DFT results

monoclinic Al1 As1 Ga1 N1 in Cc, No. 9, in the unit cell of GaAlNP | DD-RSH-CAM | computed energy gap: 2.1 eV
tetragonal Cd2 F1 N1 in I4₁/amd, No. 141 | DFT (LDA) | mean atomic volume: 14 Å^3/atom
BaInAu2Zn in I-4m2 | DFT (PBEsol) | density of states N(E) averaged over approximately E_F ± 0.2 eV: 0.548 states/eV per atom | G_Hill: 15.95 GPa | E_Hill: 44.28 GPa | elastic stiffness c11: 85.15 GPa | elastic stiffness c12: 47.77 GPa | elastic stiffness c13: 61.16 GPa
rhombohedral Bi2 Ca1 S4 in R3̄m, No. 166 | mBEEF | directionally averaged hole effective mass (harmonic mean): 0.860 m_0
orthorhombic Ag1 Al2 Mg1 Sr1 in Imm2, No. 44 | TPSS | mean atomic volume: 23 Å^3/atom
MgZnCd5Te7 in Cm | vdW-DF2 | average electron effective mass: 0.04 m_0
hexagonal C2 Mo1 N3 Nb4 in P6̄m2, No. 187 | MACE-MPA-0 (machine-learned potential) | lowest zone-centre optic mode frequency (negative when imaginary): 80.37 cm-1
monoclinic N3 Nb1 Ti1 W1 in Cm, No. 8 | DFT (r2SCAN) | mean atomic volume: 10 Å^3/atom